DFT results

Calculations on a sheet of MoSeTe (P63mc) (2 layers) with DFT (LDA) (remark: doubtful) yield an ionization potential of 5.65 eV.
With DFT-r2SCAN, we obtain for the In₂ScN₃ (100) surface (Cmc2₁) (slab thickness = 5.3 Å) an ionization potential of 5.27 eV.